Calculated properties

Q: What does EAM (force field) give for Al3PtW2 (R-3m) (remark: doubtful: it relaxed to a cell whose proportions differ from the given one's by over 8%)?
A: The lowest optical phonon frequency at Γ (imaginary shown as negative) is 70.33 1/cm.

Task: estimate the PET-MAD-S 1.6 (machine-learned potential) result for B2InN4Sc (P4/mmm).
Answer: lowest optical phonon frequency at Γ (imaginary shown as negative) -716.5 1/cm